lanthanum fluorosulfide (space group P6₃/mmc) was studied in PBEsol, where its relative energy E_rel (reference: P4/nmm structure) equals 32.17 meV/atom.